Crystal, Functional, Density [g/cm³], Cohesive energy [eV/atom]
delafossite CoCuO2, r²SCAN, 6.56, 4.69